Simulation summary

1. amorphous InGaZnO₄ (a-InGaZnO₄), Zn atom (bonded to 4 O; 3.97 Å from the defect) at an O vacancy (charge +2; the missing O was bonded to 2 In and 1 Zn; nearest metals In at 2.2 Å, Ga at 2.4 Å, Zn at 2.7 Å, Ga at 3.0 Å and In at 3.0 Å): LAK on r2SCAN geometries (remark: such values missed their lab check; a learned potential made the glass) zinc-67 quadrupolar coupling C_Q 26.3 MHz